Simulation summary

formula, space group, system, functional, Si–In distance to the 4 nearest In neighbors [Å]
zinc-blende InAs, F-43m, "Si on As's site, charge -1", PBEsol, 2.57